When ScZrN (P-6m2) (-0.75% biaxial strain in the (11-20) plane) is calculated with GGA-PBEsol, the density of states N(E) averaged over approximately EF ± 0.2 eV is 0.360 states/eV per atom, the energy relative to the unstrained structure is 1.496 meV atom⁻¹ and the mean in-plane normal stress in the tension-positive convention is -2.122 GPa.
When Zn2PtZr (F-43m, #216) is calculated with vdW-DF3-opt1, the density of states N(E) averaged over approximately EF ± 0.2 eV is 0.418 states/eV per atom and the average band velocity magnitude at EF is 3.625 10⁵ m/s.
When Pd2Pt (Cmcm, #63) (-3% uniaxial strain parallel to [001]) is calculated with rev-vdW-DF2, the density of states N(E) averaged over approximately EF ± 0.2 eV is 1.921 states/eV per atom, the energy relative to the unstrained structure is 3.507 meV atom⁻¹ and the uniaxial normal stress (compression negative) is -2.532 GPa.
We ran AM05 on TiTaMnIr (F-43m) and found that its density of states N(E) averaged over approximately EF ± 0.2 eV is 1.100 states/eV per atom, its average band velocity magnitude at EF is 2.792 10⁵ m/s, its spin polarisation in the vicinity of the Fermi level is 24.12 % and its largest on-site spin moment is 0.281 μB.
When Ti2Ge (I4/mcm) is calculated with HSE, the density of states N(E) averaged over approximately EF ± 0.2 eV is 0.373 states/eV per atom.
We ran HSEsol on In2PdNi (P4/mmm) (+4.5% shear strain between [001] and [100]) and found that its density of states N(E) averaged over approximately EF ± 0.2 eV is 0.310 states/eV per atom, its average band velocity magnitude at EF is 9.707 10⁵ m/s, its energy relative to the unstrained structure is 6.832 meV atom⁻¹ and its τ_shear is 2.901 GPa.
We ran MS2 on V4NbZr (F-43m, #216) (constrained to the TaNbV4 lattice) and found that its density of states N(E) averaged over approximately EF ± 0.2 eV is 1.586 states/eV per atom.
When Cu4PtSr (P-6m2, #187) is calculated with HISS+SOC, the density of states N(E) averaged over approximately EF ± 0.2 eV is 0.245 states/eV per atom.
When RhV (Cmmm, #65) (+4.5% (100) biaxial strain) is calculated with HISS, the density of states N(E) averaged over approximately EF ± 0.2 eV is 0.329 states/eV per atom, the average band velocity magnitude at EF is 2.614 10⁵ m/s, the energy relative to the unstrained structure is 80.08 meV atom⁻¹ and the mean in-plane normal stress in the tension-positive convention is 19.88 GPa.
We ran DFT-LDA on BaPd2Al3 (P6/mmm) and found that its density of states N(E) averaged over approximately EF ± 0.2 eV is 0.704 states/eV per atom.
We ran SCAN+rVV10 on Si4GeSn3 (Pmm2) (at 1 GPa) and found that its density of states N(E) averaged over approximately EF ± 0.2 eV is 0.024 states/eV per atom.
We ran GAM on Zr2NbIr (Ama2) (on the lattice of Ta2NbIr) and found that its density of states N(E) averaged over approximately EF ± 0.2 eV is 0.869 states/eV per atom.